According to SOGGA, Ti5FeSn2O (space group Cm) has a DOS within ~0.2 eV of EF of 0.917 states/eV per atom, a spin polarization P close to the Fermi level of -8.52 % and a maximum site-projected spin moment of 2.417 Bohr magnetons.
At the MS0 level, CuW3 (space group Immm) (at the lattice parameters of TiW3) shows a DOS within ~0.2 eV of EF of 0.739 states/eV per atom and an average band velocity magnitude at EF of 3.719 10⁵ m/s.
When unstrained Fe3Pt (ordered fcc, Pm-3m) is measured, the ordered moment is 2.7 μB (for Fe). According to LAK, L12-ordered Fe3Pt ((111) biaxial strain, ε = +1%) has a DOS within ~0.2 eV of EF of 0.616 states/eV per atom, an average band velocity magnitude at EF of 3.829 10⁵ m/s, a spin polarization P close to the Fermi level of -69.84 % and a maximum site-projected spin moment of 3.122 Bohr magnetons.
According to optB88-vdW, CrCo3S4 (space group P-43m) (remark: doubtful: the average over energy may be far from the value at the Fermi level itself, and can even change the other way) has a DOS within ~0.2 eV of EF of 0.950 states/eV per atom.